Calculated properties

1. KS2Ta (space group P6_3/mmc, #194): DD-r2SCANH with spin-orbit coupling calculated band gap 1.28 eV
2. MnIrSn (space group Cmcm), (011) surface: r²SCAN surface energy 1.36 J/m2
3. Ag6MgY2(110) slab (space group I4/mmm, #139): r²SCAN surface energy 0.91 J/m2
4. fersmite (CaNb2O6): r²SCAN electronic permittivity 4.37, lowest optical vibration at Γ 59 cm⁻¹, highest vibration at Γ, with the longitudinal shift 906 cm⁻¹, lowest polar vibration 108 cm⁻¹, static birefringence 0.79
5. Pt3W (space group P6_3/mmc, #194): r2SCAN, at 300 K with vibrations volume at 300 K with vibrations by r2SCAN 15.39 Å³ per atom
6. GaGe2OsRe (space group I4mm, #107): r2SCAN+rVV10 formation energy 0.09 eV/atom
7. AsK3La2S2 (space group R-3m, #166): r²SCAN volume 39.2 Å³/atom
8. AlB6LiTi(0001) slab (space group P6mm, #183): r²SCAN surface energy 1.04 J/m2
9. Ge5Li4Ni5Ti4 (space group I-4, #82): r²SCAN calculated band gap 0.66 eV
10. MgFe2F6 (space group Pnnm): r2SCAN+U volume 12.4 Å³/atom
11. BRh2 (space group Pbcn, #60): r²SCAN formation energy -0.27 eV/atom
12. In2Al3Sb5 (space group I-4m2): r2SCAN+rVV10 density 4.88 g/cm³, energy above competing phases 8 meV/atom, cohesive energy 3.27 eV/atom
13. Al7Ir8Zn (space group Pm-3m, #221): r²SCAN shear modulus 141 GPa, Young's modulus 356 GPa
14. BaNiO3 (space group P6_3cm, #185), temperature: 300: r²SCAN lattice thermal conductivity in its best direction at 300 K by the Boltzmann equation in r2SCAN 37.37 W/(m K), mean lattice thermal conductivity with one isotope of each element at 300 K by the Boltzmann equation in r2SCAN 15.98 W/(m K), share of the heat-carrying phonons' scattering that is by four-phonon collisions at 300 K by the Boltzmann equation in r2SCAN 10.6 %, free path beyond which half of the heat is carried at 300 K by the Boltzmann equation in r2SCAN 20.6 nm, lattice thermal conductivity along a at 300 K by the Boltzmann equation in r2SCAN 2.77 W/(m K), lattice thermal conductivity along b at 300 K by the Boltzmann equation in r2SCAN 2.77 W/(m K)
15. AsIn3Se4Zn (space group P1, #1): r2SCAN, of the electrons alone, at long wavelengths birefringence 0.031, refractive index 2.753
16. F6Fe2V (space group P4_2/mnm, #136), temperature: 300, grain: 50, mass of: V, mass: 112.4: Boltzmann equation in r2SCAN+U, with V's mass set to 112.4 (remark: without scattering by spins) mean lattice thermal conductivity at 300 K by the Boltzmann equation in r2SCAN+U, with one element's mass changed 7.54 W/(m K), lattice thermal conductivity in its best direction at 300 K by the Boltzmann equation in r2SCAN+U, with one element's mass changed 8.72 W/(m K), lattice thermal conductivity in its worst direction at 300 K by the Boltzmann equation in r2SCAN+U, with one element's mass changed 6.95 W/(m K), ratio of the best direction's lattice thermal conductivity to the worst's at 300 K by the Boltzmann equation in r2SCAN+U, with one element's mass changed 1.25, mean lattice thermal conductivity with one isotope of each element at 300 K by the Boltzmann equation in r2SCAN+U, with one element's mass changed 7.56 W/(m K), lattice thermal conductivity along a at 300 K by the Boltzmann equation in r2SCAN+U, with one element's mass changed 6.95 W/(m K)
17. B8Cr3Re (space group Pm, #6): r²SCAN volume 8.0 Å³/atom
18. CuO6Rh2Th (space group Cmmm, #65), temperature: 300: Boltzmann equation in PET-OMat, on a structure that the potential relaxed and DFT didn't mean lattice thermal conductivity at 300 K by the Boltzmann equation in a learned potential 12.53 W/(m K), lattice thermal conductivity in its best direction at 300 K by the Boltzmann equation in a learned potential 14.70 W/(m K), lattice thermal conductivity in its worst direction at 300 K by the Boltzmann equation in a learned potential 10.91 W/(m K), ratio of the best direction's lattice thermal conductivity to the worst's at 300 K by the Boltzmann equation in a learned potential 1.35, mean lattice thermal conductivity with one isotope of each element at 300 K by the Boltzmann equation in a learned potential 12.56 W/(m K), mean width of the phonons, as a share of their frequency, at 300 K by the Boltzmann equation in a learned potential 1.79 %
19. AsKS2 (space group R-3, #148): r2SCAN+rVV10 bulk modulus 17 GPa
20. Pd5Ag3Au4 (space group Pmm2): the Boltzmann equation for a metal (on r2SCAN's electron-phonon coupling, with PBEsol's spin-orbit correction) mean free path of electrons at 300 K in r2SCAN, with any correction for spin-orbit coupling 55.2 nm, phonon-limited resistivity at 300 K in r2SCAN, with any correction for spin-orbit coupling 3.92 μΩ cm, resistivity at 300 K of a square wire 8 nm wide in r2SCAN, with any correction for spin-orbit coupling 28.3 μΩ cm, Drude lifetime of the electrons at 300 K 68.0 fs, ratio of the highest to the lowest resistivity by direction in r2SCAN, with any correction for spin-orbit coupling 1.63, phonon-limited resistivity at 300 K along the best direction in r2SCAN, with any correction for spin-orbit coupling 3.06 μΩ cm
21. defect-spinel Al2S3, temperature: 300: Boltzmann equation in the hybrid HSE06 mean lattice thermal conductivity in HSE06 at 300 K 6.19 W/(m K), lattice thermal conductivity in its worst direction at 300 K by the Boltzmann equation in HSE06 6.11 W/(m K), ratio of the best direction's lattice thermal conductivity to the worst's at 300 K by the Boltzmann equation in HSE06 1.02, mean width of the phonons, as a share of their frequency, in HSE06 at 300 K 1.5 %, share of the lattice thermal conductivity that is tunnelling between modes at 300 K by the Boltzmann equation in HSE06 9.93 %
22. Ba5ZrNb3O13 (space group I4mm): r²SCAN density 6.46 g/cm³, energy above competing phases 6 meV/atom, cohesive energy 6.47 eV/atom, states at Fermi level 0.22 per eV per atom
23. NaLiB2C2 (space group P63/mmc): DD-r2SCANH excess of the least direct gap over the band gap by DD-r2SCANH 0.01 eV
24. Hg7Ge5F18 (space group P321), (02-21) surface: r2SCAN+D4 (remark: perhaps lowered by a distortion) surface energy 0.20 J/m2
25. FSiY (space group P4/nmm, #129): r²SCAN volume 17.9 Å³/atom
26. AlIrTa (space group Cmcm, #63): r²SCAN density 14.50 g/cm³, energy above competing phases 100 meV/atom, cohesive energy 6.90 eV/atom, states at Fermi level 0.63 per eV per atom
27. BiRuTa(111) slab (space group F-43m, #216): r2SCAN+rVV10 (remark: may be polar) surface energy 2.09 J/m2
28. Li3Lu6Ag3Mg20S32 (space group R32), temperature: 300: r²SCAN lattice thermal conductivity in its best direction at 300 K by the Boltzmann equation in r2SCAN 1.52 W/(m K), mean lattice thermal conductivity with one isotope of each element at 300 K by the Boltzmann equation in r2SCAN 1.37 W/(m K), share of the heat-carrying phonons' scattering that is by four-phonon collisions at 300 K by the Boltzmann equation in r2SCAN 17.0 %, free path beyond which half of the heat is carried at 300 K by the Boltzmann equation in r2SCAN 34.6 nm, lattice thermal conductivity along a at 300 K by the Boltzmann equation in r2SCAN 1.29 W/(m K), lattice thermal conductivity along b at 300 K by the Boltzmann equation in r2SCAN 1.29 W/(m K)
29. BCa2N2 (space group R-3m, #166): GGA-PBEsol volume 20.3 Å³/atom
30. monoclinic La2O7Ti2: SCAN magnetic moment 0.00 μB/atom
31. MgNSc3 (space group Pm-3m, #221): r2SCAN, with independent particles film's extinction coefficient k at 193 nm 1.69, film's refractive index n at 193 nm 1.13
32. AgCaLaS2Se (space group Pnma, #62): r2SCAN with the gap of HSE06, with independent particles film's extinction coefficient k at 248 nm 1.55, film's refractive index n at 248 nm 2.80